Calculated properties

r2SCAN-D4/SMD//B3LYP-D4 predicts that H3PO4-promoted Si–N hydrolysis of the silicon nitride model cluster Si(NH2)2F-NH2 in water (3 further explicit waters, etchant at 1 mol/L, associative path) (remark: this method missed its lab check) has a ΔG of the reactant complex vs. separated reactants (25 °C) of -2.0 kJ/mol, a Gibbs free energy of the first transition state (Si-O bond formation) relative to the separated reactants at 25 °C of 11.1 kJ/mol, a ΔG for forming the first intermediate, an adduct, from the separate reactants at 25 °C of -21.2 kJ/mol, a second-intermediate free energy referenced to the free reactants (adduct, 25 °C) of -8.5 kJ/mol, a relative Gibbs energy of TS2 (2 H transfers, 25 °C, separated reactants = 0) of -18.2 kJ/mol and an Int3 adduct free energy vs. free reactants (25 °C) of -80.9 kJ/mol.
r2SCAN+rVV10 gives the reaction MoCl5 → MoCl4* + Cl* (dissociative adsorption) on bare (0001)-oriented α-Al2O3 substrate (1.37 nm² cell) (remark: the saddle covers only part of the step) a q_Bader of the reacting O atom at the TS of -1.12 e, a q_Bader of the reacting Al atom at the TS of 2.55 e, a q_Bader of the reacting Mo atom at the TS of 2.23 e and a q_Bader of the reacting Cl atom at the TS of -0.56 e.
PBEsol (partly with r2SCAN force constants) + T-matrix gives a P substitutional on O in alpha-BeO (neutral, 1 unpaired electron) (remark: not checked against measurements; leaves out scattering by the defect's spin or reorientation; the change in the bonds probably reaches beyond the atoms calculated; from a small supercell, whose images affect the defect strongly; rough, as an atom is too loosely held to be harmonic) a resonance frequency for phonon scattering of 0.87 THz.
rev-vdW-DF2 gives the loss of one H atom from adsorbed CH3C(CH3)O to the Mo(110) surface, leaving CH3C(CH2)O* and H* (remark: this method missed its lab check) a forward barrier Ea,fwd, referenced to the adsorbed reactant of 0.42 eV and an apparent activation energy relative to the gas-phase reactant of -1.49 eV.
HISS predicts that O vacancy with added N near the amorphous SiO2/amorphous InGaZnO4 interface (2.2 Å into the amorphous InGaZnO4 from interface 1) (remark: one site in one model; includes a wider rearrangement of the stack; the same calculation in HSE06 missed its lab check) has a +2/-1 trap level above the valence band edge of amorphous InGaZnO4 of 2.42 eV.
PBE0-D3(BJ)//ωB97X-D3(BJ) predicts that the gas-phase electron-impact dissociative ionization YCl3(OH2) + e⁻ → Cl⁺ + YCl2(OH2) + 2e⁻ (remark: not checked against measurements) has a thermochemical reaction threshold ΔE(0 K) of 18.49 eV.
hybrid DFT (HSE06) predicts that tantalum substituting for molybdenum in a free-standing 2H Janus MoSSe single layer has a charge state with the lowest formation energy at midgap EF of -1 e, a q_max (stable charge states) of 0.00 e and a most negative stable charge state of -1 e.
DFT (PBEsol) predicts that a freestanding [0001]-oriented nanowire, 1.05 nm in diameter, of Co in P6_3/mmc (33 atoms per repeat) (remark: a lower magnetic state may have been missed) has a DOS at EF of 0.833 states/(eV atom).
rev-vdW-DF2//r2SCAN+rVV10 gives bis(ethylcyclopentadienyl)ruthenium adsorbed on a full inhibitor layer of diethyl sulfide (bound by Et2S → C2H5S* + C2H5*; 2.5 per nm²) on Ru (0001), bare (1.57 nm² cell) (remark: not checked against measurements) an adsorption energy for molecular (undissociated) adsorption, negative if favorable of -0.71 eV.
r2SCAN on HSE06 geometries predicts that a vacancy of Ge in zinc-blende SiGe in F-43m (an ordered alloy, charge -3, spin 1/2, about C2v symmetry, nucleus: Ge with 4 Si at 2.41 to 2.46 Å, 4.35 Å from the atom with the most spin, mean of 4 alike) (remark: a lower, rearranged state exists; the state is in doubt; the isotropic part lacks core polarization) has an isotropic ⁷³Ge hyperfine constant of -7.08 MHz and a b(⁷³Ge) (hyperfine tensor with A∥ = a + 2b) of -0.87 MHz.
DFT (r2SCAN) gives a freestanding 0.27-nm-thick (110)-oriented thin film of Ir in Fm-3m (2 atomic layers) a DOS at EF of 0.930 states/(eV atom).
LAK on r2SCAN geometries gives a Ga atom (bonded to 4 O; 3.90 Å from the defect) at interstitial H (charge -1; as H on metal; nearest metals Zn at 1.7 Å, In at 1.9 Å, Zn at 2.7 Å, Ga at 2.9 Å and Zn at 3.4 Å) in amorphous In-Ga-Zn oxide (In:Ga:Zn = 1:1:2) (remark: such values missed their lab check; a learned potential made the glass; usually not the lowest form at this charge; includes a lasting rearrangement of the glass) a NQCC C_Q for Ga-71 of 14.7 MHz.
r2SCAN with semicore states predicts that a Zn atom (bonded to 5 O at 1.95 to 2.36 Å) in amorphous In-Ga-Zn oxide (In:Ga:Zn = 2:1:2) (defect-free, quenched sample 3) (remark: such values missed their lab check; a learned potential made the glass; the sign means little, as η is near 1) has a C_Q(⁶⁷Zn) of 22.2 MHz.
r2SCAN+rVV10 gives RuO4 adsorbed on a full inhibitor layer of benzenethiol (bound by PhSH → C6H5S* + ½ H2; 5.4 per nm²) on Cu (111), bare (1.48 nm² cell) (remark: not checked against measurements; the adsorbed precursor is ionized, so this holds only at about one per cell) an adsorption energy for molecular (undissociated) adsorption, negative if favorable of -0.93 eV.
r2SCAN ΔSCF predicts that an O atom (neighbours Ga at 1.86 Å (which has 4 O), Zn at 1.91 Å (4 O), Zn at 1.93 Å (4 O); 2.41 Å from the defect) at interstitial H (charge -1; as H on metal; nearest metals Zn at 1.6 Å, Zn at 1.6 Å, Zn at 2.6 Å, Zn at 2.8 Å and Zn at 3.5 Å) in a-GaZnO (Ga:Zn = 1:2) (remark: not checked against measurements; a learned potential made the glass; usually not the lowest form at this charge; includes a lasting rearrangement of the glass; without the cell's charged background, about 0.2 eV higher per unit of positive charge) has an O 1s XPS binding energy shift vs. the mean over O atoms in the defect-free film of -0.15 eV.
r2SCAN-D4//ωB97X-D3(BJ) gives gaseous SiH2FBr (name: bromofluorosilane) (remark: this method's mean absolute error is over its lab check's limit) a vertical ionization potential of 10.95 eV.
HSE06 on r2SCAN geometries gives an O atom (bonded to 4 In; 3.44 Å from the defect) at an O vacancy holding one H (charge -1; as H on metal; the missing O was bonded to 3 In; nearest metals In at 1.9 Å, In at 2.2 Å, In at 2.4 Å, In at 2.5 Å and Ga at 3.6 Å) in a-InGaZnO (In:Ga:Zn = 5:1:6) (remark: such values missed their lab check; a learned potential made the glass; it may ionize in a larger cell; metals trap two of the electrons, and in HSE06 such forms are almost never as stable as charge +1; includes a lasting rearrangement of the glass) a ¹⁷O QCC (C_Q) of 2.43 MHz.
scalar-relativistic r2SCAN gives an isolated pair of neutral N and Ge atoms (lowest electronic state found, relative to the separate atoms) (remark: not checked against measurements) a pair interaction energy at an interatomic distance of 1.5 Å of -3.057 eV.
HSE06 on r2SCAN geometries predicts that a Ga atom (bonded to 4 O at 1.83 to 1.88 Å) in amorphous InGaZnO4 (defect-free, quenched sample 4) (remark: such values missed their lab check; a learned potential made the glass) has a NQCC C_Q for Ga-71 of 16.1 MHz.
scalar-relativistic Hartree-Fock predicts that a single gas-phase pair of neutral Fe and Se atoms (lowest electronic state found, relative to the separate atoms) (remark: not checked against measurements) has a pair interaction energy at an interatomic distance of 2 Å of 0.119 eV.
r2SCAN with HSE06 band edges gives a B substitutional on O in t-HfO2 (in the growth that favours it most, with chemical potentials relative to the elements of -1.56 eV for B and -5.59 eV for O) (remark: an unsure finite-size correction; not checked against measurements) a formation energy at the VBM for charge state +5 of -17.98 eV and a formation energy for EF in the middle of the band gap of -2.07 eV.
DFT (r2SCAN) gives an In atom (with a share of the trapped electrons; neighbours O at 2.14, 2.22, 2.23, 2.25 and 2.32 Å; nearest metal In at 2.94 Å; 2.48 Å from the defect) at interstitial H (charge -1; as a hydroxyl; nearest metals In at 2.5 Å, In at 2.5 Å, In at 2.6 Å, In at 2.8 Å and In at 2.8 Å) in amorphous In2O3 (remark: a learned potential made the glass; it may ionize in a larger cell; metals trap two of the electrons, and in HSE06 such forms are almost never as stable as charge +1; includes a lasting rearrangement of the glass) a sphere-projected s population difference for the same atom (defective minus defect-free) of 0.10.
r2SCAN+rVV10 gives the anatase polymorph of TiO2 doped substitutionally with 1 N (for O) and interstitially with 1 H per 8 formula units (lowest arrangement found, stress-free, space group Cm) (remark: not checked against measurements) an O contribution to the valence band maximum of 0.47, a N contribution to the valence band maximum of 0.40, a Ti contribution to the valence band maximum of 0.12 and a fraction of Ti character at the bottom of the conduction band of 0.97.
r2SCAN+rVV10 gives the reaction WCl5 → WCl4* + Cl* at a full inhibitor layer of aniline (bound by aniline → C6H6N* + ½ H2; 4.5 per nm²) on clean TiN(100) surface (1.78 nm² cell) (remark: not checked against measurements; the top may be a constrained point on the way into the layer) an energy of the transition state with respect to the separated reactants of 0.69 eV and an inhibitor-induced shift in transition-state energy (inhibited minus uninhibited surface, each at its best site) of 5.58 eV.
HSE06 on r2SCAN+rVV10 geometries gives layered hexagonal ZnO doped with 8.33 cat% Be, held flat (stress-free, one quasi-random Zn44Be4O48 cell) (remark: not checked against measurements) an energy above the wurtzite phase of 154.2 meV per formula unit.
DFT (r2SCAN) predicts that a freestanding [111]-oriented nanowire, 0.44 nm in diameter, of RuAl in Pm-3m (6 atoms per repeat, as Al3Ru3, 300 K, current along the wire) (remark: not checked against measurements; magnetic here, unlike the bulk, perhaps spuriously) has a Sharvin conductance at a Fermi-level offset of -0.2 eV of 2.20 G₀, a Sharvin conductance at a Fermi-level offset of -0.1 eV of 2.33 G₀, a Sharvin conductance at a Fermi-level offset of +0.1 eV of 1.07 G₀ and a Sharvin conductance at a Fermi-level offset of +0.2 eV of 1.55 G₀.
DFT (r2SCAN) predicts that interstitial Al in 4H-SiC in P63mc (4H polytype, charge +3) has an Al–C distance to the 4 nearest C neighbors of 1.89 Å, a spring constant along the Al–C axis for each of the 4 nearest C atoms of 12.7 eV/Å², an Al–Si distance to the 6 nearest Si neighbors of 2.38 Å and a spring constant along the Al–Si axis for each of the 6 nearest Si atoms of 9.3 eV/Å².
r2SCAN with semicore states gives a Ga atom (bonded to 5 O at 1.86 to 2.11 Å) in a-InGaZnO (In:Ga:Zn = 1:3:2) (defect-free, quenched sample 3) (remark: such values missed their lab check; a learned potential made the glass; the sign means little, as η is near 1) a NQCC C_Q for Ga-71 of -12.3 MHz.
LAK + Boltzmann transport with a constant mean free path gives C40 VSi2 in P6222 (r2SCAN structure) (remark: not checked against measurements) an orbital MR (B ⊥ I, Bλ = 100 T nm, three-axis average) of 0.80 %, an orbital MR (B ⊥ I, Bλ = 1000 T nm, three-axis average) of 30 %, a longitudinal orbital magnetoresistance Δρ/ρ at Bℓ = 100 T nm, averaged over three axes of 0.44 % and a longitudinal orbital magnetoresistance Δρ/ρ at Bℓ = 1000 T nm, averaged over three axes of 18 %.
r2SCAN + Boltzmann transport predicts that Mg in I4/mmm (remark: in this method it relaxed into a higher symmetry; the lattice has imaginary phonons at 295 K in one or more functionals) has a phonon-limited electrical resistivity along a at 373 K of 4.25 μΩ·cm, a c-axis phonon-limited resistivity at 373 K of 4.26 μΩ·cm and an orientationally averaged phonon-limited resistivity at 373 K of 4.25 μΩ·cm.
HSE06 on r2SCAN geometries gives an O atom (neighbours In at 2.06 Å (which has 6 O), In at 2.07 Å (6 O), In at 2.14 Å (4 O); 3.14 Å from the defect) at an O vacancy holding one H (charge 0; as H on metal; the missing O was bonded to 2 In and 1 Ga; nearest metals In at 2.0 Å, In at 2.1 Å, In at 3.4 Å, In at 3.5 Å and In at 3.7 Å) in a-InGaO (In:Ga = 3:1) (remark: a learned potential made the glass; this form is never the stable one in HSE06) an atomic s spin population ρs in the PAW sphere of 0.007 electrons and a p-electron spin moment of the atom within its PAW sphere of 0.078 electrons.
LAK on r2SCAN geometries predicts that an O atom (bonded to 2 In and 1 Zn at 2.05 to 2.12 Å) in amorphous In-Ga-Zn oxide (In:Ga:Zn = 4:1:1) (defect-free, quenched sample 4) (remark: such values missed their lab check; a learned potential made the glass) has a ¹⁷O QCC (C_Q) of 4.13 MHz.